Computed values

- c-diindium trioxide, Ti_In-Zn_In, charge +1, spin 1/2, on the In site with 6 O at a mean 2.19 Å and the In site with 6 O at a mean 2.19 Å, about C1 symmetry, nucleus: In with 6 O at 2.15 to 2.26 Å, 2.26 Å from the atom with the most spin: PBEsol on HSE06 geometries (remark: a lower, rearranged state exists; the isotropic part lacks core polarization) isotropic hyperfine coupling constant a_iso for ¹¹⁵In -62.3 MHz, anisotropic ¹¹⁵In hyperfine interaction constant b (A∥ = a + 2b) -1.54 MHz
- monoclinic indium gallium zinc oxide (InGaZnO4) (#10), Mg_Zn-W_In, Ga and Zn ordered in rows, charge +1, spin 1, on the In site with 6 O at a mean 2.19 Å, about C1 symmetry, nucleus: In with 6 O at 2.14 to 2.23 Å, 3.34 Å from the atom with the most spin: r2SCAN on HSE06 geometries (remark: sensitive to the k-mesh; the isotropic part lacks core polarization) isotropic hyperfine coupling constant a_iso for ¹¹⁵In 304 MHz, anisotropic ¹¹⁵In hyperfine interaction constant b (A∥ = a + 2b) 2.60 MHz
- zincblende indium monophosphide, In_P, charge +2, spin 1, about C3v symmetry, nucleus: In with 4 P at 2.54 to 2.57 Å, 6.49 Å from the atom with the most spin, mean of 6 alike: HSE06 (remark: the ground state is unsure; the isotropic part lacks core polarization) isotropic hyperfine coupling constant a_iso for ¹¹⁵In 18.8 MHz, anisotropic ¹¹⁵In hyperfine interaction constant b (A∥ = a + 2b) 3.33 MHz